Simulation summary

Calculations on Au2GeBi (space group R-3m) with r2SCAN meta-GGA yield a ⟨V_Bader⟩(Au) of 23.7 Å3, a ⟨V_Bader⟩(Ge) of 16.2 Å3 and a ⟨V_Bader⟩(Bi) of 24.8 Å3.